With RPBE, we obtain for Ti substituting for Si at the (011) twin boundary in C54 TiSi2 (one antisite atom per 1.13 nm², with a the shortest axis and c the longest) (remark: not checked against measurements) a segregation energy from a substitutional site in bulk TiSi2 (negative if bound) (most stable site) of -0.12 eV.